Calculations on Cd2Zn2SeS3 in C2 with PBEsol (remark: without LO-TO splitting) yield a highest Γ-point phonon frequency of 311 cm⁻¹.

Calculations on MgZn2S3 in R3m (on the lattice of CdZn2S3) with HSE06+BSE yield a n at 589 nm including e–h interaction of 2.439.

With TM, we obtain for HfCoNiGa in Imm2, No. 44 (remark: doubtful: the cells may be in different spin or electronic states, so their differences needn't come from the stated change) a density of electronic states g(E) within roughly 0.4 eV on either side of the Fermi level of 0.810 states/eV per atom.

With r²SCAN+SOC, we obtain for SrCa2Cu in P4mm, No. 99 an enthalpy of formation of 0.03 eV per atom.